crystal & symmetry & system & method & remark & result \\
\hline
hydroxylated m-HfO2(-111) with 2.3 terminal and 2.3 bridging OH groups per nm² & - & band of the bend of OH bonded to two Hf (mixed with the Hf-O stretch of OH bonded to two Hf; the 5th highest in wavenumber of 5 such; one mode per cell) at the reacting site after the step O-HfCl3* + H2O → O-HfCl2(OH)* + HCl (earlier: HfCl4 binds at O-H and loses Cl as HCl), 1.3 nm² cell & r²SCAN+rVV10 & such values missed their lab check in r2SCAN+rVV10; the product may have lower forms & harmonic frequency ω 487 1/cm; ν̃_harm with H replaced by ²H 385 1/cm \\
otherwise H-passivated (110) surface of Si & - & band of the rock of SiH2 bonded to Cl and Si (mixed with the motion of the slab's own bonds; one mode per cell) at the reacting site before the step SiH2Cl* → SiH* + HCl(g) (at two bonded surface atoms (Si-SiH2Cl and Si-H)), 1.3 nm² cell & PBEsol & - & harmonic frequency ω 469 1/cm \\
gaseous SF2Cl⁺ & - & singlet, cation of: chlorodifluorosulfur & ωB97X-D3(BJ) & - & harm. freq. (mode 1/6, ascending) 294 1/cm; harm. freq. (mode 2/6, ascending) 346 1/cm; harm. freq. (mode 3/6, ascending) 455 1/cm; harm. freq. (mode 4/6, ascending) 650 1/cm; harm. freq. (mode 5/6, ascending) 950 1/cm; harm. freq. (mode 6/6, ascending) 956 1/cm \\
bare α-quartz SiO2(0001), closed by siloxane bridges & - & band of the wag of CH2 bonded to C and N (mixed with the umbrella of CH3 bonded to C; 4 modes per cell) at the reacting site after the step Hf(NEtMe)4 → Hf(NEtMe)3* + NEtMe*, 1.4 nm² cell & r²SCAN+rVV10 & such values missed their lab check in r2SCAN+rVV10; the product may have lower forms & intensity-weighted ⟨ν̃_harm⟩ 1370 1/cm; ν̃_harm with H replaced by ²H 1036 1/cm \\
a-Al2O3 with 7.2 surface OH sites per nm² & - & band of the O-H stretch of OH bonded to two Al (the 3rd highest in wavenumber of 3 such; one mode per cell), 1.1 nm² cell & rev-vdW-DF2 & such values missed their lab check in r2SCAN+rVV10; one small patch, and a learned potential made the glass & harmonic frequency ω 3396 1/cm \\
amorphous Si2N2O with 1.7 NH2/nm², 3.4 OH/nm² and 3.4 NH/nm² & - & band of the rock of NH2 bonded to Si (mixed with the bend of OH bonded to Si; the lower in wavenumber of 2 such; one mode per cell), 1.2 nm² cell & r²SCAN+rVV10 & such values missed their lab check in r2SCAN+rVV10; one small patch, and a learned potential made the glass & harmonic frequency ω 855 1/cm \\
AlN(10-10) fully covered with Al–NH2 and N–H groups (one adsorbate per top-layer Al or N) & - & band of the bend of NH bonded to Al and Hf (the lower in wavenumber of 2 such; one mode per cell) at the reacting site after the step N-H* + HfCl4 → N-HfCl3* + HCl, 0.9 nm² cell & PBEsol & the product may have lower forms & harmonic frequency ω 805 1/cm \\
cadmium(II) telluride & - & point defect H_i, charge +1, C3v symmetry, local vibrational mode: the highest of 2, mainly a stretch of Te-H & r²SCAN & - & harmonic frequency ω 2008 1/cm; harmonic mode frequency ω (64-site supercell, Brillouin zone sampled at one point) 2018 1/cm; harmonic frequency with the defect's H replaced by D 1425 1/cm \\
zinc monoxide & - & Va_Zn–H_i complex, charge -1, Cs symmetry, local vibrational mode: the highest of 5 found about its light atoms, mainly a stretch of O-H & RPBE at r²SCAN's lattice & further local modes may be missing & harmonic frequency ω 3358 1/cm \\
gaseous CHI2⁺ & - & singlet, cation of: diiodomethyl radical & ωB97X-D3(BJ) & - & harm. freq. (mode 1/6, ascending) 148 1/cm; harm. freq. (mode 2/6, ascending) 583 1/cm; harm. freq. (mode 3/6, ascending) 763 1/cm; harm. freq. (mode 4/6, ascending) 841 1/cm; harm. freq. (mode 5/6, ascending) 1220 1/cm; harm. freq. (mode 6/6, ascending) 3197 1/cm \\
gaseous TaOF2⁻ & - & singlet, anion of: difluorooxotantalum & ωB97X-D3(BJ) & - & harm. freq. (mode 1/6, ascending) 113 1/cm; harm. freq. (mode 2/6, ascending) 143 1/cm; harm. freq. (mode 3/6, ascending) 241 1/cm; harm. freq. (mode 4/6, ascending) 595 1/cm; harm. freq. (mode 5/6, ascending) 603 1/cm; harm. freq. (mode 6/6, ascending) 971 1/cm \\
β-Si3N4(0001) surface terminated with 6.0 NH2 and 6.0 NH per nm² & - & band of the N-H stretch of NH bonded to two Si (one mode per cell) at the reacting site after the step N-H* + MoCl5 → N-MoCl4* + HCl, 1.5 nm² cell & rev-vdW-DF2 & such values missed their lab check in r2SCAN+rVV10; the product may have lower forms & harmonic frequency ω 3369 1/cm \\
gallium mononitride & - & In_Ga–H_i complex, charge -1, Cs symmetry, local vibrational mode: the highest of 3, mainly a stretch of In-H & r²SCAN & - & harmonic frequency ω 1509 1/cm; harmonic mode frequency ω (72-site supercell, Brillouin zone sampled at one point) 1521 1/cm; harmonic frequency with the defect's H replaced by D 1087 1/cm \\
H-covered 3C-SiC(001)-2×1 & - & band of the Si-H stretch of SiH bonded to two C and Si (2 modes per cell) at the reacting site before the step CH3(g) + H* → CH4(g) (at a surface Si atom), 1.5 nm² cell & PBEsol & - & intensity-weighted ⟨ν̃_harm⟩ 2125 1/cm \\
HfSiO4 & I41/amd & interstitial H next to interstitial H, charge -2, C2 symmetry, local vibrational mode: the 2nd highest of 4, shared by the defect's H and H & r²SCAN & - & harmonic frequency ω 2023 1/cm; harmonic frequency with both H atoms of the defect replaced by D 1456 1/cm \\
clean 2×1-reconstructed Ge(001) surface & - & band of the symmetric Si-H stretch of SiH2 bonded to Ge and Si (one mode per cell) at the reacting site after the step Si2H6(g) → Si2H5* + H* (at neighbouring atoms of two dimers in one row (bare Ge and bare Ge)), 2.6 nm² cell & r²SCAN+rVV10 & the product may have lower forms & harmonic frequency ω 2184 1/cm; anharmonic wavenumber estimated from a Morse potential 2106 1/cm; ν̃_harm with H replaced by ²H 1563 1/cm \\
gaseous ClF2⁺ & - & singlet, cation of: chlorine difluoride & ωB97X-D3(BJ) & - & harm. freq. (mode 1/3, ascending) 376 1/cm; harm. freq. (mode 2/3, ascending) 908 1/cm; harm. freq. (mode 3/3, ascending) 925 1/cm \\
hydroxyl-covered monoclinic ZrO2(-111) with 4.5 bridged OH groups per nm² & - & band of the antisymmetric Si-C stretch of CH3 bonded to Si (mixed with the rock of CH3 bonded to Si; one mode per cell) at the reacting site after the step O-H* + SiMe3(NMe2) → O-SiMe3* + HNMe2, 1.3 nm² cell & rev-vdW-DF2 & such values missed their lab check in r2SCAN+rVV10; the product may have lower forms & harmonic frequency ω 664 1/cm \\
indium gallium zinc oxide & No. 10 & point defect O_i, Ga and Zn ordered in rows, charge 0, C1 but nearly Cs symmetry, local vibrational mode: the only one, mainly a stretch of O-O & r²SCAN & its lab check passed, but had no case like this & harmonic frequency ω 993 1/cm; harmonic vibrational frequency with ¹⁸O substituted for ¹⁶O at the defect O atom 967 1/cm; ω_harm (¹⁶O → ¹⁸O at an O 1.45 Å from the defect O) 963 1/cm \\
zinc-blende ZnSe & F-43m & N on Se's site next to interstitial H, charge 0, C3v symmetry, local vibrational mode: the 2nd highest of 4, a bend or wag of H across its bond to N, 2-fold degenerate & HSE06 at r²SCAN's lattice & - & harmonic mode frequency ω (64-site supercell, Brillouin zone sampled at one point) 846 1/cm \\
magnesium monoxide & - & B_Mg–F_O complex, charge +1, Cs symmetry, local vibrational mode: the highest of 3, mainly a stretch of O-B & RPBE at r²SCAN's lattice & its lab check passed, but had no case like this & harmonic frequency ω 797 1/cm \\
c-indium sesquioxide & - & point defect C_O, charge +2, C1 symmetry, local vibrational mode: the 2nd highest of 3, mainly a stretch of O-C & r²SCAN & its lab check passed, but had no case like this & harmonic frequency ω 1268 1/cm; harmonic wavenumber ν̃ with the defect's carbon-12 atom replaced by carbon-13 1238 1/cm; harmonic vibrational frequency with ¹⁸O substituted for ¹⁶O at an O site 1.30 Å from the defect C atom 1242 1/cm \\
gaseous TeOCl & - & name: chlorooxotellurium & ωB97X-D3(BJ) & - & harm. freq. (mode 1/3, ascending) 203 1/cm; harm. freq. (mode 2/3, ascending) 385 1/cm; harm. freq. (mode 3/3, ascending) 881 1/cm \\
gaseous TeHI⁻ & - & doublet, anion of: hydridoiodotellurium & ωB97X-D3(BJ) & - & harm. freq. (mode 1/3, ascending) 111 1/cm; harm. freq. (mode 2/3, ascending) 328 1/cm; harm. freq. (mode 3/3, ascending) 2187 1/cm \\